Simulation summary

r²SCAN+SOC predicts that rhombohedral SSc₄ (R-3m) has a formation energy per atom of -0.8 eV/atom.
r²SCAN+SOC gives Mo2GeSi3 (P4mm) an atomic volume of 14 Å³/atom.
PET-MAD-S 1.6 (machine-learned potential) predicts that monoclinic GeMoSi₃V (Cm) (+4.5% biaxial strain in the (100) plane, other dimensions held) has an energy relative to the unstrained structure of 63.74 meV atom⁻¹ and an average in-plane stress (tensile positive) of 15.71 GPa.
HSE06 hybrid DFT predicts that trigonal Ge₃N₄ (P31c) (+2.4% biaxial strain in the (11-20) plane) has a computed Eg of 3.5 eV.
r2SCAN meta-GGA predicts that orthorhombic AuPd₃ (Cmmm) (remark: doubtful) has a mean Fermi velocity ⟨vF⟩ of 2.833 10⁵ m/s.
DFT (PBEsol) gives Mg2STe (I-42d) (at 3 GPa) a wavenumber of the lowest-lying optical phonon at the Brillouin zone centre (negative if imaginary) of 53.65 cm⁻¹, a mean phonon thermal conductivity κph at a temperature of 300 K of 4.030 W/m-K, a κph(300 K) perpendicular to the c axis of 4.117 W/m-K, a c-axis lattice thermal conductivity at 300 K of 3.855 W/m-K and an average lattice thermal conductivity of the isotopically pure crystal at 300 K of 4.118 W/m-K.
PET-OMat-S (machine-learned potential) gives SrMn2Sn2 (I4/mmm) an atomic volume of 25 Å³/atom.
r²SCAN+rVV10 predicts that orthorhombic AlCrSe₃ (Cmc2₁) has a wavenumber of the lowest-lying optical phonon at the Brillouin zone centre (negative if imaginary) of 57.45 cm⁻¹.
r2SCAN meta-GGA gives orthorhombic BiK₂Li₄Sb (Pmm2) (remark: without LO-TO splitting) an ω_max(Γ) of 392 cm⁻¹.
MS2 predicts that hexagonal Al₃CuLiNiY₃ (P-6) has an average DOS within approximately ±0.2 eV of the Fermi level of 0.812 states/eV per atom.
PET-OMAD-S (machine-learned potential) gives rhombohedral AgBa₂P (R-3m) a GH of 11.79 GPa, a polycrystalline Young's modulus (Hill) of 30.25 GPa, a single-crystal elastic constant C11 of 39.20 GPa, a single-crystal elastic constant C12 of 12.03 GPa, a single-crystal elastic constant C13 of 18.52 GPa and a single-crystal elastic constant C33 of 32.29 GPa.
PET-OMat-S (machine-learned potential) predicts that NbAsP (P4/nmm) has a single-crystal elastic constant C44 of 81.07 GPa, a Poisson's ratio (Voigt–Reuss–Hill average) of 0.255, a polycrystalline longitudinal sound velocity of 6.207 km s⁻¹, a vt (polycrystal) of 3.558 km s⁻¹ and a Debye temperature from elastic wave velocities of 464.5 K.
HSE06 hybrid DFT gives RuPdP (F-43m) (remark: without LO-TO splitting) an ω_max(Γ) of 327 cm⁻¹.
PET-OMAD-S (machine-learned potential) gives orthorhombic O₄SiSn (C222₁) a bulk modulus B0 of 9 GPa.
r2SCAN meta-GGA gives tetragonal BHfRh₂Ru (P4/mmm) a calculated density of 12.03 g cm⁻³, a mean nearest-neighbor separation of 2.212 Å, a lattice parameter a of 4.077 Å, a cell length c of 4.122 Å and a mean Hf-site bond distance (CN = 12) of 2.893 Å.
DFT-LDA gives orthorhombic CoSn₄ (Ccce) a formation energy per atom of 0.0 eV/atom.
DD-r²SCANH gives orthorhombic InO₄V (Cmcm) (+0.75% biaxial strain in the (100) plane) a computed Eg of 5.9 eV.
DFT (PBEsol) gives rhombohedral Ba₂H₃In₃Sn₃Sr (R3) a formation energy per atom of -0.5 eV/atom.
AM05 predicts that tetragonal AuB (P4/nmm) (on the lattice of IrB) has an average DOS within approximately ±0.2 eV of the Fermi level of 0.317 states/eV per atom.
DFT (PBEsol) predicts that orthorhombic Nb₄Pd (Fmmm) has a lattice parameter a of 3.364 Å, a b of 4.400 Å, a cell length c of 22.76 Å, a calculated density of 9.427 g cm⁻³, a mean nearest-neighbor separation of 2.751 Å and a mean bond length at the Nb site for 14-fold coordination of 2.997 Å.
r2SCAN meta-GGA gives tetragonal Ge₄HfNi₂V (P4mm) a formation energy per atom of -0.3 eV/atom.
r2SCAN meta-GGA gives orthorhombic O₄SiZn₂ (Cmmm) a formation energy per atom of -2.1 eV/atom. In experiments on O4SiZn2 (R-3), the formation enthalpy is -1643.1 kJ/mol (298 K).
r²SCAN-L gives trigonal Se₆TaTiZr (P3m1) an average DOS within approximately ±0.2 eV of the Fermi level of 0.390 states/eV per atom.
HSE06 hybrid DFT gives tetragonal As₂Ba₂Ca₂O (I4/mmm) an atomic volume of 27 Å³/atom.
HSE06+D3(BJ) gives Ba2IrNi (R3m) an average DOS within approximately ±0.2 eV of the Fermi level of 0.364 states/eV per atom, a spin polarization near EF of 28.32 % and a maximum spin magnetic moment on a single atom of 0.101 μB.
DFT (PBEsol) predicts that tetragonal CdNi₅ (P4/mmm) has an average DOS within approximately ±0.2 eV of the Fermi level of 1.439 states/eV per atom, a spin polarization near EF of -65.43 %, a GH of 65.05 GPa, a polycrystalline Young's modulus (Hill) of 174.7 GPa, a single-crystal elastic constant C11 of 259.9 GPa and a single-crystal elastic constant C12 of 125.6 GPa.
DFT (PBEsol) gives tetragonal Ag₂CaS₄Sn (I-42m) (remark: without LO-TO splitting) an ω_max(Γ) of 340 cm⁻¹.
DFT (PBEsol) predicts that tetragonal HfO₂ (+1.5% uniaxial strain along [001]) has an energy relative to the unstrained structure of 2.128 meV atom⁻¹ and a uniaxial tensile stress (negative in compression) of 4.514 GPa.
r2SCAN meta-GGA gives trigonal Ru₃SnTi₂ (P-3m1) (on the lattice of Sc2Ru3Sn) a mean nearest-neighbor separation of 2.661 Å and a mean Ti-site bond distance (CN = 8) of 2.752 Å.
PET-MAD-S 1.6 (machine-learned potential) gives monoclinic CGeSi₆Sn₄ (C2) (+2.4% biaxial strain in the (001) plane, other dimensions held) a wavenumber of the lowest-lying optical phonon at the Brillouin zone centre (negative if imaginary) of 80.83 cm⁻¹.
r2SCAN meta-GGA gives tetragonal Sc₄Se₃Si (I4/mmm) (-2% uniaxial strain along [100]) (remark: without LO-TO splitting) an ω_max(Γ) of 365 cm⁻¹.
DFT (PBEsol) predicts that tetragonal Fe₂HgY₃ (P4/mmm) (remark: not the ground state) has an atomic volume of 21 Å³/atom.